Simulation summary

| crystal | symmetry | system | theory | remark | result |
|---|---|---|---|---|---|
| ordered Ga0.75Al0.25P | P-43m | antimony incorporated on the gallium sublattice (Sb_Ga), an ordered alloy | DD-RSH-CAM | - | ZPL energy for hole capture by the +1 charge state 1.23 eV; reorganization energy for hole capture by the q = +1 defect 0.22 eV; mean phonon energy of the q → q + 1 hole-capture transition with q = +1 39 meV; lower limit of the Huang-Rhys parameter for hole capture at q = +1 5.7; classical barrier for nonradiative hole capture in charge state +1 1.14 eV; peak photon energy emitted if hole capture by the +1 charge state is radiative 1.00 eV |
| C2H5 on CH3-precovered Ru(0001) (5.9 CH3/nm²) | - | 1.02 nm² cell | RPBE//rev-vdW-DF2 | the same calculation in rev-vdW-DF2 missed its lab check on clean surfaces | formation energy with CH4(g) and H2(g) as reference states 2.12 eV; change in adsorbate binding energy from the clean surface (positive = weakened, negative = strengthened) 0.48 eV |
| wurtzite ZnO | P63mc | Ru on Zn's site, net spin 4 μB at charge +2 and 5 μB at charge +1, in a metastable form at charge +2 | HISS + one-dimensional multiphonon theory with HSE06 coupling | a lower electronic state was found; one vibration describes it poorly; other routes probably dominate; near or past the s-wave limit, so it only shows fast capture; such values missed their lab check badly, and real capture can be far faster | direct MPE electron capture cross section at 300 K (initial charge +2) 1.7e-13 cm² |
| *CH3OH → *CH3O + *H on CH2CHCH2*-precovered Ir(211), 1.8 CH2CHCH2* nm⁻² | - | 1.09 nm² cell | harmonic transition-state theory on r2SCAN+rVV10//rev-vdW-DF2 | the same calculation in rev-vdW-DF2 missed its lab check on clean surfaces' barriers; any barrier to entering the layer is left out | log10 γ (reaction probability per gas-phase collision with the surface, no blocking by the layer, 300 °C) -0.1 |